Relaxed structures from a DFT study of one Xe atom in amorphous GeS2

They can include metastable forms, forms that only their symmetry keeps from distorting, and reference structures, such as a clean host or a free molecule. Many lattices were held, and may come from another functional. Learned potentials proposed many of the starting structures, and made any amorphous part.

A cell of the film with one added Xe (34 Ge, 68 S and 1 Xe atoms), relaxed in r2SCAN+rVV10:
103
Lattice="14.6854 0.0583 -0.0755 0.0581 14.6414 -0.42 -0.0757 -0.42 13.9816" pbc="T T T"
Ge 13.589 11.766 -0.205
Xe 12.591 4.544 -0.051
S 0.355 10.089 0.041
S 9.806 14.108 0.436
S 8.114 6.056 0.545
S 7.574 11.134 0.494
Ge 7.582 13.343 0.519
S 14.564 13.579 0.636
S 11.724 10.992 0.827
Ge 7.445 3.962 0.94
Ge 1.561 7.24 1.11
S 3.035 8.926 1.125
S 9.305 3.022 1.816
Ge 10.902 12.665 1.949
S 2.352 5.358 2.023
S 3.206 12.207 2.073
S 5.621 3.874 2.212
Ge 8.961 0.967 2.533
Ge 7.743 7.01 2.534
S 5.622 7.62 2.48
S 14.58 7.654 2.468
Ge 1.11 12.86 2.48
S 6.941 0.05 2.616
Ge 8.042 10.601 2.623
S 9.187 8.701 2.693
Ge 2.464 10.227 2.848
S 12.22 14.047 3.034
S 0.419 10.96 3.439
Ge 0.731 5.749 3.508
S 9.488 12.037 3.528
S 13.926 4.178 3.709
S 6.247 11.008 3.84
S 0.872 0.192 3.959
S 4.632 14.219 4.073
Ge 6.498 4.342 4.195
S 8.342 5.592 4.151
Ge 5.407 8.971 4.248
Ge 10.514 0.6 4.426
S 3.267 9.329 4.735
S 7.214 2.43 5.126
S 11.511 2.43 5.166
Ge 2.641 0.363 5.285
S 4.882 5.286 5.413
Ge 5.289 1.38 5.622
S 3.352 2.492 5.554
S 1.336 5.95 5.646
Ge 14.287 4.619 5.871
S 6.545 8.517 6.082
S 11.859 11.606 6.148
S 14.014 8.573 6.295
S 9.712 -0.118 6.382
S 10.289 8.282 6.402
S 12.418 5.413 6.767
Ge 6.163 6.434 6.822
Ge 12.233 9.459 6.843
S 2.223 14.142 6.856
S 0.21 2.699 6.989
Ge 11.31 1.296 7.114
S 4.837 11.677 7.343
S 8.157 5.6 7.379
S 13.2 0.166 7.522
S 5.892 0.619 7.612
S 8.664 11.087 7.718
Ge 4.3 13.84 7.662
Ge 12.536 12.815 7.845
S 3.135 10.945 8.224
Ge 9.608 9.142 8.304
S 14.569 12.04 8.491
S 10.519 2.622 8.688
Ge 11.896 4.402 8.696
S 5.334 6.595 8.888
Ge 0.629 3.381 9.063
S 2.185 5.001 9.184
S 11.649 9.606 9.16
Ge 7.523 6.331 9.376
Ge 9.209 12.348 9.43
S 11.065 13.555 9.377
S 7.474 13.751 9.579
S 10.732 5.953 9.708
Ge 12.694 7.343 9.762
S 8.332 8.33 9.945
S 4.098 14.015 9.891
S 5.086 2.89 10.032
S 1.501 1.596 10.085
S 13.566 4.141 10.154
Ge 3.561 11.878 10.232
S 0.532 9.041 10.388
Ge 0.096 11.23 10.645
Ge 3.322 4.008 10.83
S 5.355 10.754 10.989
S 8.026 4.967 11.063
Ge 6.893 12.338 11.193
S 8.902 11.371 11.447
Ge 6.113 4.026 11.632
S 12.947 11.867 11.706
S 1.887 12.077 11.7
S 1.891 2.608 11.84
S 12.389 7.784 12.095
S 4.408 5.337 12.28
Ge 14.485 8.307 12.297
S 1.059 6.451 12.935
S 6.294 13.699 12.879
S 6.803 2.461 13.089

A cell of the film with one added Xe (34 Ge, 68 S and 1 Xe atoms), relaxed in r2SCAN+rVV10:
103
Lattice="14.6854 0.0583 -0.0755 0.0581 14.6414 -0.42 -0.0757 -0.42 13.9816" pbc="T T T"
Ge 13.59 11.758 -0.196
Xe 13.018 2.531 0.001
S 0.345 10.073 0.057
S 9.807 14.116 0.434
S 7.577 11.141 0.499
Ge 7.585 13.351 0.518
S 8.108 6.067 0.554
S 14.572 13.568 0.642
S 11.721 10.995 0.834
Ge 7.441 3.974 0.948
Ge 1.566 7.235 1.127
S 3.035 8.925 1.125
S 9.305 3.032 1.814
S 2.372 5.359 2.04
Ge 10.898 12.67 1.95
S 3.211 12.203 2.079
S 5.62 3.88 2.223
Ge 8.966 0.977 2.532
Ge 7.743 7.017 2.547
S 5.623 7.624 2.491
S 14.604 7.654 2.504
Ge 1.116 12.856 2.488
S 6.945 0.058 2.617
Ge 8.042 10.608 2.627
S 9.187 8.708 2.704
Ge 2.467 10.224 2.852
S 12.224 14.048 3.028
S 0.425 10.959 3.449
Ge 0.757 5.746 3.532
S 9.486 12.046 3.533
S 13.951 4.171 3.714
S 6.247 11.017 3.845
S 0.879 0.192 3.96
S 4.638 14.219 4.081
Ge 6.499 4.348 4.207
S 8.342 5.599 4.165
Ge 5.409 8.98 4.255
Ge 10.522 0.606 4.421
S 3.269 9.331 4.741
S 7.216 2.436 5.135
S 11.53 2.426 5.168
Ge 2.646 0.362 5.289
S 4.882 5.292 5.425
Ge 5.293 1.381 5.631
S 3.354 2.491 5.559
S 1.35 5.932 5.673
Ge 14.289 4.612 5.88
S 6.544 8.53 6.09
S 11.869 11.602 6.143
S 13.995 8.552 6.241
S 9.718 -0.118 6.373
S 10.273 8.28 6.395
S 12.424 5.418 6.776
Ge 6.159 6.448 6.83
Ge 12.224 9.443 6.815
S 2.226 14.141 6.862
S 0.193 2.687 7
Ge 11.32 1.288 7.112
S 8.15 5.611 7.391
S 4.841 11.677 7.354
S 13.207 0.155 7.526
S 5.895 0.619 7.619
S 8.676 11.093 7.721
Ge 4.303 13.84 7.67
Ge 12.541 12.803 7.847
S 3.138 10.948 8.236
Ge 9.613 9.144 8.303
S 14.567 12.014 8.496
S 10.523 2.611 8.686
Ge 11.897 4.391 8.697
S 5.328 6.622 8.896
Ge 0.623 3.374 9.071
S 11.667 9.595 9.139
S 2.179 4.994 9.18
Ge 7.516 6.353 9.384
Ge 9.213 12.352 9.435
S 11.075 13.55 9.381
S 7.477 13.754 9.581
S 10.733 5.954 9.69
Ge 12.703 7.323 9.76
S 4.105 14.019 9.899
S 5.091 2.912 10.036
S 8.344 8.344 9.955
S 1.499 1.588 10.091
S 13.56 4.13 10.166
Ge 3.563 11.883 10.244
S 0.552 9.03 10.413
Ge 0.1 11.217 10.655
Ge 3.319 4.018 10.833
S 5.357 10.757 10.997
S 8.017 4.997 11.077
Ge 6.894 12.343 11.196
S 8.904 11.375 11.45
Ge 6.108 4.05 11.642
S 12.948 11.854 11.713
S 1.884 12.085 11.705
S 1.9 2.604 11.84
S 12.384 7.773 12.085
S 4.395 5.351 12.286
Ge 14.478 8.292 12.311
S 6.294 13.707 12.879
S 1.028 6.423 12.964
S 6.792 2.479 13.095

A cell of the film with one added Xe (34 Ge, 68 S and 1 Xe atoms), relaxed in r2SCAN+rVV10:
103
Lattice="14.6854 0.0583 -0.0755 0.0581 14.6414 -0.42 -0.0757 -0.42 13.9816" pbc="T T T"
Ge 13.544 11.808 -0.154
S 0.317 10.137 0.107
Ge 7.568 13.431 0.539
S 9.797 14.177 0.482
S 8.152 6.134 0.645
S 7.494 11.221 0.569
S 14.519 13.612 0.698
S 11.678 11.038 0.881
Ge 1.521 7.208 1.039
Ge 7.523 4.037 1.073
S 2.999 8.89 1.126
S 2.273 5.262 1.848
S 9.368 3.108 1.985
S 3.188 12.201 2.041
Ge 10.872 12.721 1.998
S 5.657 3.975 2.29
S 14.511 7.554 2.372
Ge 1.105 12.857 2.502
S 6.912 0.179 2.598
Ge 8.959 1.032 2.596
Ge 7.748 7.087 2.624
S 5.617 7.657 2.599
Ge 7.997 10.68 2.691
S 9.169 8.797 2.76
Ge 2.458 10.225 2.839
S 12.196 14.083 3.1
Ge 0.628 5.59 3.321
S 0.422 10.958 3.468
S 13.806 4.038 3.576
S 9.436 12.132 3.573
S 0.879 0.187 3.983
S 6.236 11.045 3.965
S 4.654 14.234 4.06
Ge 6.519 4.413 4.286
S 8.35 5.687 4.257
Ge 5.4 9.003 4.366
Ge 10.474 0.612 4.496
S 3.245 9.387 4.754
S 7.244 2.469 5.142
S 11.443 2.46 5.228
Ge 2.668 0.385 5.275
S 1.299 5.764 5.428
S 3.375 2.519 5.497
Ge 5.31 1.411 5.592
S 4.915 5.303 5.556
Ge 14.238 4.488 5.736
S 13.914 8.54 6.05
S 11.829 11.594 6.111
S 6.457 8.565 6.262
S 10.239 8.241 6.424
S 9.684 -0.091 6.464
S 12.435 5.373 6.683
Ge 12.186 9.427 6.746
S 0.152 2.564 6.875
S 2.259 14.202 6.86
Ge 6.207 6.444 6.968
Ge 11.319 1.3 7.162
S 8.228 5.604 7.447
S 4.812 11.755 7.427
S 13.184 0.112 7.486
S 5.934 0.664 7.576
Ge 4.333 13.932 7.691
S 8.652 11.042 7.758
Ge 12.485 12.786 7.827
Xe 2.495 7.797 7.918
Ge 9.636 9.118 8.344
S 3.044 11.195 8.291
S 14.507 12.03 8.502
Ge 12.034 4.417 8.664
S 10.692 2.615 8.815
S 2.564 4.422 8.905
Ge 0.707 3.177 8.95
S 5.466 6.514 9.075
S 11.713 9.619 9.091
S 11.042 13.527 9.383
Ge 7.66 6.28 9.486
Ge 9.177 12.333 9.45
S 7.453 13.746 9.562
S 10.87 5.958 9.691
Ge 12.776 7.402 9.758
S 4.182 14.165 9.929
S 13.813 4.301 10.011
S 8.454 8.295 10.044
S 1.259 1.335 10.098
S 5.458 2.679 10.115
Ge 3.503 12.076 10.303
S 0.568 9.208 10.498
Ge 3.522 3.614 10.738
Ge 0.037 11.367 10.704
S 5.24 10.857 11.059
S 8.156 4.97 11.212
Ge 6.849 12.38 11.211
S 8.844 11.385 11.479
S 1.958 2.354 11.743
Ge 6.262 3.949 11.731
S 1.781 12.371 11.703
S 12.87 11.934 11.768
S 12.378 7.865 12.07
S 4.382 5.063 12.241
Ge 14.464 8.39 12.335
S 1.042 6.513 12.851
S 6.299 13.778 12.879
S 6.973 2.463 13.248

A cell of the film with one added Xe (34 Ge, 68 S and 1 Xe atoms), relaxed in r2SCAN+rVV10:
103
Lattice="14.6854 0.0583 -0.0755 0.0581 14.6414 -0.42 -0.0757 -0.42 13.9816" pbc="T T T"
Ge 13.559 11.765 -0.24
S 0.303 10.078 0.045
S 7.592 11.277 0.42
S 9.908 14.2 0.422
Ge 7.664 13.487 0.456
S 8.426 6.154 0.575
S 14.532 13.58 0.59
S 11.68 11.025 0.792
Ge 7.758 4.05 0.879
Ge 1.483 7.254 1.238
S 2.96 8.934 1.168
S 9.516 3.105 1.923
Ge 10.925 12.709 1.945
S 5.81 3.938 1.963
S 3.147 12.213 2.052
S 2.343 5.405 2.17
S 5.689 7.713 2.303
Ge 9.084 1.035 2.537
Ge 7.815 7.114 2.493
Ge 1.059 12.89 2.456
S 7.035 0.189 2.561
Ge 8.026 10.717 2.555
S 14.605 7.725 2.697
S 9.207 8.843 2.69
Ge 2.405 10.254 2.879
S 12.273 14.027 3.07
S 0.376 11.016 3.479
S 9.456 12.144 3.497
Ge 0.762 5.805 3.696
S 6.204 11.085 3.747
S 13.933 4.251 3.843
S 4.617 14.372 3.785
S 0.846 0.257 3.867
Ge 6.521 4.402 4.02
S 8.336 5.684 4.139
Ge 5.417 9.021 4.11
Ge 10.578 0.607 4.455
S 3.299 9.337 4.718
S 7.183 2.52 5.045
S 4.825 5.325 5.137
Ge 2.641 0.368 5.155
S 11.57 2.429 5.219
Ge 5.266 1.425 5.484
S 3.299 2.483 5.597
S 1.353 5.939 5.845
S 6.638 8.482 5.864
Ge 14.249 4.656 6.018
S 11.882 11.534 6.103
S 10.192 8.278 6.347
S 9.762 -0.12 6.396
S 13.941 8.475 6.352
Ge 6.045 6.45 6.614
S 2.279 13.894 6.599
Ge 12.156 9.389 6.845
S 12.351 5.426 6.876
Ge 11.4 1.247 7.138
S 0.11 2.682 7.071
S 4.946 11.572 7.32
S 13.29 0.066 7.41
S 5.921 0.52 7.401
S 7.909 5.544 7.467
Ge 4.34 13.734 7.48
S 8.662 11.222 7.592
Ge 12.607 12.742 7.778
Ge 9.465 9.216 8.193
S 3.236 10.866 8.209
S 14.608 11.905 8.448
S 4.988 6.762 8.547
S 10.631 2.49 8.791
Ge 11.835 4.39 8.794
S 11.486 9.593 9.14
Ge 0.51 3.207 9.197
Ge 7.099 6.541 9.286
Ge 9.255 12.444 9.32
S 11.175 13.546 9.309
S 2.286 4.556 9.376
S 7.597 13.945 9.477
S 4.081 14.054 9.687
S 10.573 5.869 9.792
Ge 12.499 7.32 9.828
S 8.055 8.504 9.761
S 1.076 1.208 10.023
S 5.392 2.837 9.998
S 13.549 4.243 10.235
Ge 3.599 11.933 10.163
S 0.424 8.925 10.44
Ge 0.109 11.14 10.623
Ge 3.399 3.388 10.905
S 5.461 10.982 10.977
Ge 6.978 12.578 11.114
S 7.397 5.76 11.333
S 8.933 11.497 11.342
S 1.926 12.005 11.641
S 1.981 1.881 11.739
Ge 6.141 3.976 11.739
Xe 3.971 7.983 11.724
S 12.964 11.855 11.656
S 12.229 7.809 12.158
Ge 14.346 8.249 12.37
S 4.183 4.416 12.732
S 6.441 13.939 12.815
S 7.487 2.618 12.917
S 0.793 6.346 13.133

A cell of the film with one added Xe (34 Ge, 68 S and 1 Xe atoms), relaxed in r2SCAN+rVV10:
103
Lattice="13.7177 0.3392 -0.3942 0.3244 13.7285 0.0822 -0.3886 0.0841 14.7193" pbc="T T T"
S 10.054 8.086 0.104
S 12.776 10.093 0.096
S 13.066 2.551 0.153
S 2.183 10.74 0.217
Ge 4.94 7.477 0.408
S 2.886 6.56 0.625
S 6.858 6.398 0.737
S 10.312 4.486 0.907
Ge 8.657 13.214 0.935
Ge 8.628 3.08 1.216
S 13.019 6.641 1.292
S 9.383 11.206 1.341
S 2.513 0.417 1.405
S 9.92 1.068 1.407
S 4.475 3.461 1.431
Ge 11.883 8.575 1.375
S 6.465 0.447 1.618
S 5.153 9.231 1.764
S 13.252 13.03 2.133
Ge 0.445 1.058 2.302
Ge 3.378 5.195 2.287
S 11.164 3.928 2.679
S 7.609 3.681 3.093
Ge 11.61 13.817 3.282
S 1.62 4.353 3.383
S 9.284 6.838 3.352
S 11.781 9.303 3.481
Ge 0.377 6.183 3.639
S 4.863 6.159 3.665
Ge 6.382 0.296 3.83
Ge 9.427 4.704 3.917
S 1.562 8.019 4.123
S 4.568 1.528 4.157
S 6.152 11.898 4.195
S 10.469 12.15 4.201
S 11.854 1.717 4.617
Ge 11.042 7.499 4.556
S 12.727 6.082 4.968
Ge 3.539 7.415 4.989
S 8.037 1.107 5.098
S 3.956 9.667 5.249
Ge 9.425 13.04 5.956
S 9.654 4.391 6.109
S 6.809 6.871 6.234
S 0.211 12.065 6.254
Ge 12.371 0.42 6.371
Ge 4.624 1.768 6.359
Ge 6.209 11.862 6.403
S 10.189 8.076 6.533
S 2.463 2.21 6.645
S 6.089 3.443 6.805
S 3.304 6.258 6.889
Ge 8.846 6.327 6.947
S 4.851 10.141 7.045
S 8.316 11.423 7.021
Ge 5.375 5.507 7.313
S 10.825 13.647 7.549
S 5.837 13.781 7.591
S 13.306 1.7 7.935
Ge 0.949 11.551 8.3
Ge 1.805 1.056 8.436
S 1.483 9.394 8.41
S 2.796 12.69 8.76
S 13.403 5.015 9.001
S 10.365 3.148 9.119
S 9.052 6.316 9.161
S 5.363 5.912 9.513
S 12.023 8.44 9.515
S 13.135 11.957 9.551
S 2.666 2.317 10.036
Ge 0.028 9.492 10.115
Ge 7.371 5.24 10.208
S 7.131 3.02 10.407
Ge 12.037 3.904 10.374
Ge 13.024 6.676 10.438
Xe 6.066 10.969 10.485
S 9.435 13.724 10.48
Ge 9.189 2.206 10.741
S 12.964 2.047 11.181
S 1.314 7.025 11.588
S 11.66 5.569 11.827
Ge 2.303 1.632 12.149
S 0.924 8.985 12.093
S 7.876 6.213 12.176
S 9.645 10.677 12.255
Ge 9.81 12.893 12.513
S 1.668 13.386 12.548
S 4.509 5.175 12.717
S 9.883 2.81 12.763
S 4.33 1.633 13.11
Ge 11.82 1.729 13.096
Ge 11.323 9.024 13.085
S 1.512 3.442 13.229
S 4.342 8.646 13.201
S 11.793 13.247 13.411
S 7.91 13.569 13.488
Ge 6.506 5.226 13.627
Ge 3.593 3.553 13.97
S 6.943 3.08 14.144
S 4.748 12.261 14.132
Ge 8.169 10.05 14.227
Ge 2.598 12.868 14.527
Ge 3.934 10.301 14.655

A cell of the film with one added Xe (34 Ge, 68 S and 1 Xe atoms), relaxed in r2SCAN+rVV10:
103
Lattice="13.7177 0.3392 -0.3942 0.3244 13.7285 0.0822 -0.3886 0.0841 14.7193" pbc="T T T"
S 13.052 2.613 0.146
S 2.176 10.801 0.131
S 10.055 8.126 0.223
S 12.766 10.153 0.189
Ge 4.933 7.511 0.362
S 2.882 6.592 0.604
S 6.844 6.433 0.731
S 10.308 4.531 0.918
Ge 8.655 13.259 0.933
S 2.489 0.541 1.201
Ge 8.621 3.124 1.229
S 9.904 1.121 1.42
S 4.453 3.452 1.366
S 13.048 6.723 1.375
S 9.369 11.257 1.382
Ge 11.886 8.64 1.482
S 6.453 0.504 1.565
S 5.143 9.283 1.694
S 13.185 13.083 2.081
Ge 0.449 1.081 2.247
Ge 3.378 5.188 2.232
S 11.183 3.94 2.67
S 7.617 3.731 3.112
Ge 11.594 13.872 3.29
S 1.632 4.388 3.377
S 9.332 6.838 3.426
S 4.902 6.081 3.605
S 11.792 9.332 3.603
Ge 0.435 6.243 3.702
Ge 6.379 0.339 3.771
Ge 9.469 4.693 3.949
S 4.523 1.508 4.092
S 1.693 8.056 4.15
Xe 2.655 11.764 4.091
S 6.335 11.905 4.095
S 10.466 12.204 4.226
S 11.889 1.746 4.626
Ge 11.085 7.491 4.64
S 12.8 6.099 5.025
Ge 3.638 7.324 4.964
S 5.044 9.094 5.04
S 7.992 1.151 5.079
S 13.609 12.303 6.005
Ge 9.351 13.074 5.951
S 9.762 4.299 6.123
S 6.905 6.703 6.233
Ge 4.534 1.729 6.293
Ge 6.165 11.86 6.305
Ge 12.243 0.457 6.428
S 2.36 2.132 6.527
S 10.236 7.989 6.634
S 6.022 3.324 6.89
S 3.347 6.207 6.873
S 4.862 10.096 6.867
Ge 8.921 6.202 7.01
S 8.255 11.44 7.008
Ge 5.409 5.434 7.333
S 5.717 13.721 7.521
S 10.657 13.805 7.571
S 13.252 1.71 7.962
Ge 1.746 1.04 8.369
Ge 0.792 11.552 8.391
S 1.351 9.403 8.507
S 2.691 12.657 8.691
S 13.33 5.059 9.02
S 10.346 3.128 9.149
S 9.091 6.26 9.221
S 5.392 5.891 9.52
S 11.918 8.47 9.668
S 13.044 11.982 9.698
Ge 13.649 9.851 9.847
S 2.672 2.323 9.915
Ge 7.387 5.21 10.245
S 7.12 2.995 10.448
Ge 12.002 3.914 10.403
Ge 12.967 6.687 10.498
S 9.454 13.695 10.505
Ge 9.177 2.175 10.769
S 12.952 2.061 11.187
S 1.275 7.027 11.595
S 11.642 5.548 11.895
Ge 2.34 1.651 12.036
S 7.889 6.21 12.197
S 0.886 8.964 12.181
S 9.663 10.667 12.31
S 1.72 13.394 12.393
Ge 9.838 12.883 12.542
S 4.51 5.214 12.702
S 9.866 2.8 12.784
S 4.362 1.669 13.006
Ge 11.817 1.75 13.106
S 1.517 3.436 13.134
S 4.334 8.666 13.145
Ge 11.336 9.03 13.195
S 11.822 13.264 13.427
S 7.935 13.584 13.484
Ge 6.499 5.247 13.633
Ge 3.588 3.558 13.902
S 4.76 12.288 14.052
S 6.937 3.108 14.157
Ge 8.175 10.069 14.287
Ge 2.607 12.913 14.4
Ge 3.925 10.337 14.579

A cell of the film with one added Xe (34 Ge, 68 S and 1 Xe atoms), relaxed in r2SCAN+rVV10:
103
Lattice="13.7177 0.3392 -0.3942 0.3244 13.7285 0.0822 -0.3886 0.0841 14.7193" pbc="T T T"
S 9.981 7.954 -0.073
S 12.71 9.969 -0.005
S 13.054 2.489 0.156
S 2.148 10.788 0.223
Ge 4.941 7.477 0.386
S 2.9 6.532 0.601
S 6.859 6.394 0.728
S 10.308 4.375 0.914
Ge 8.699 13.137 0.933
Ge 8.63 2.96 1.2
S 13.02 6.526 1.19
Ge 11.793 8.407 1.206
S 9.389 11.116 1.315
S 2.562 0.426 1.447
S 9.957 0.969 1.439
S 4.528 3.473 1.477
S 6.502 0.352 1.636
S 5.112 9.234 1.746
S 13.338 12.965 2.113
Ge 0.469 1.03 2.302
Ge 3.393 5.2 2.292
S 11.15 3.824 2.692
S 7.585 3.531 3.075
S 9.183 6.684 3.307
S 11.575 9.169 3.269
Ge 11.726 13.714 3.321
S 1.632 4.328 3.357
Ge 0.355 6.141 3.555
S 4.87 6.178 3.663
Ge 6.485 0.208 3.852
Ge 9.382 4.568 3.906
S 1.582 7.976 3.961
S 4.645 1.402 4.199
S 6.285 11.799 4.206
S 10.6 12.037 4.22
Ge 10.946 7.39 4.459
S 11.986 1.615 4.659
S 12.694 6.042 4.874
Ge 3.508 7.4 4.977
S 8.178 1.01 5.095
S 3.858 9.665 5.354
Ge 9.567 12.942 5.977
S 9.613 4.275 6.097
S 6.739 6.805 6.232
Xe 12.979 9.647 6.254
Ge 4.703 1.68 6.395
Ge 6.318 11.79 6.41
Ge 12.575 0.409 6.464
S 10.115 7.933 6.471
S 0.813 12.358 6.501
S 2.554 2.165 6.687
S 6.111 3.41 6.783
S 3.234 6.186 6.845
Ge 8.77 6.208 6.906
S 4.882 10.128 7.072
S 8.425 11.345 7.053
Ge 5.307 5.442 7.301
S 11.038 13.432 7.564
S 5.995 13.715 7.593
S 13.362 1.815 8
Ge 1.874 1.232 8.588
Ge 1.298 11.704 8.62
S 1.984 9.6 8.932
S 13.318 5.076 8.953
S 10.346 3.112 9.104
S 8.985 6.246 9.12
S 2.991 12.973 9.235
S 5.286 5.831 9.503
S 12.196 8.564 9.512
S 13.305 12.023 9.684
S 2.572 2.599 10.168
Ge 7.311 5.186 10.19
Ge 0.224 9.566 10.334
S 7.098 2.966 10.402
Ge 11.985 3.95 10.355
Ge 13.029 6.715 10.429
S 9.403 13.703 10.452
Ge 9.167 2.179 10.729
S 12.972 2.134 11.194
S 1.314 6.979 11.665
S 11.6 5.641 11.783
S 7.861 6.164 12.143
Ge 2.232 1.743 12.23
S 9.559 10.66 12.204
S 0.875 8.872 12.352
Ge 9.79 12.867 12.481
S 1.589 13.495 12.626
S 9.871 2.79 12.747
S 4.516 5.159 12.734
Ge 11.246 8.971 12.944
S 4.277 1.645 13.149
Ge 11.81 1.708 13.078
S 4.331 8.655 13.184
S 11.793 13.213 13.34
S 1.496 3.525 13.383
S 7.922 13.558 13.499
Ge 6.516 5.198 13.631
Ge 3.605 3.571 14.036
S 6.931 3.039 14.132
S 4.718 12.251 14.075
Ge 8.126 9.995 14.193
Ge 2.601 12.909 14.542
Ge 3.889 10.304 14.636

A cell of the film with one added Xe (34 Ge, 68 S and 1 Xe atoms), relaxed in r2SCAN+rVV10:
103
Lattice="13.7177 0.3392 -0.3942 0.3244 13.7285 0.0822 -0.3886 0.0841 14.7193" pbc="T T T"
S 12.759 10.092 0
Ge 4.311 10.227 -0.046
S 13.049 2.5 0.108
S 10.073 8.049 0.078
Ge 4.967 7.482 0.345
S 2.193 10.762 0.341
S 6.904 6.422 0.629
S 2.934 6.536 0.588
S 10.323 4.472 0.808
Ge 8.639 13.2 0.901
Ge 8.643 3.071 1.154
S 13.106 6.637 1.215
Ge 11.93 8.553 1.288
S 9.365 11.201 1.331
S 2.524 0.461 1.409
S 9.918 1.043 1.365
S 4.554 3.455 1.391
S 6.449 0.435 1.585
S 5.199 9.209 1.735
S 13.272 13.026 2.117
Ge 3.455 5.18 2.246
Ge 0.438 1.065 2.285
S 11.208 3.92 2.565
S 7.653 3.682 3.042
Ge 11.613 13.817 3.242
S 1.701 4.342 3.347
S 9.345 6.826 3.279
S 11.851 9.29 3.396
Ge 0.447 6.17 3.57
S 4.965 6.181 3.564
Ge 6.368 0.25 3.788
Ge 9.494 4.691 3.834
S 4.539 1.451 4.148
S 1.639 7.996 4.076
S 6.177 11.844 4.167
S 10.514 12.137 4.191
S 11.816 1.769 4.538
Ge 11.111 7.49 4.468
S 12.785 6.061 4.885
Ge 3.628 7.389 4.916
S 8.026 1.074 5.04
S 3.949 9.641 5.308
Ge 9.441 13.038 5.919
S 9.758 4.365 6.023
S 6.925 6.804 6.107
S 0.163 12.189 6.23
Ge 12.334 0.546 6.338
Ge 4.666 1.721 6.341
S 10.266 8.068 6.446
Ge 6.255 11.823 6.375
S 2.532 2.251 6.676
S 6.198 3.353 6.721
S 3.421 6.122 6.742
Ge 8.955 6.297 6.864
S 8.365 11.403 6.991
S 4.938 10.087 7.052
Ge 5.508 5.427 7.183
S 10.79 13.759 7.509
S 5.833 13.716 7.581
S 13.305 1.841 7.871
S 1.251 9.469 8.337
Ge 0.807 11.636 8.29
Ge 1.786 1.092 8.433
S 2.694 12.702 8.784
S 10.409 3.085 9.084
S 9.204 6.26 9.076
S 13.394 5.181 9.295
S 5.568 5.877 9.368
S 11.847 8.436 9.487
S 12.992 12.011 9.539
Ge 13.534 9.859 9.681
S 2.606 2.342 10.061
Ge 7.523 5.182 10.119
Xe 2.542 6.872 10.154
S 7.18 2.982 10.344
Ge 11.976 3.903 10.432
S 9.398 13.647 10.427
Ge 9.207 2.118 10.677
Ge 12.677 6.769 10.718
S 12.965 2.06 11.187
S 11.343 5.461 11.917
S 7.897 6.201 12.093
Ge 2.249 1.64 12.173
S 0.514 9.32 12.195
S 9.458 10.674 12.254
Ge 9.738 12.864 12.486
S 1.607 13.395 12.6
S 9.849 2.693 12.724
S 4.533 5.146 12.653
S 0.279 7.336 12.716
Ge 11.26 9.062 12.986
S 4.303 1.615 13.079
Ge 11.801 1.647 13.07
S 4.27 8.687 13.172
S 1.516 3.467 13.269
S 11.755 13.168 13.343
Ge 6.533 5.213 13.545
S 7.872 13.602 13.47
Ge 3.62 3.55 13.943
S 6.948 3.07 14.088
S 4.72 12.263 14.098
Ge 8.121 9.982 14.268
Ge 2.589 12.878 14.559
